In experiments on B (β-rhombohedral (R-105), R-3m), the bulk modulus is 185 GPa (neutron diffraction). We ran r²SCAN on alpha-boron (R-3m) and found that its K0 is 215 GPa.

We ran GGA-PBEsol on tetragonal Co8Sn (I4/mmm) and found that its V/N is 11.3 Å³/atom.

We ran r²SCAN+U, by a search for non-collinear orders on Fe3AlO6 (Ia-3) and found that its total magnetic moment allowing for noncollinear order is 0.00 μB per formula unit.

When monoclinic ScZn2Ga (Cm) is calculated with r²SCAN, the volumetric mass density is 6.02 g/cm³, the formation energy ΔEcp relative to the most competing phases is 84 meV per atom, the cohesion energy is 2.84 eV atom⁻¹ and the electronic density of states at the Fermi level N(EF) is 0.40 per eV per atom.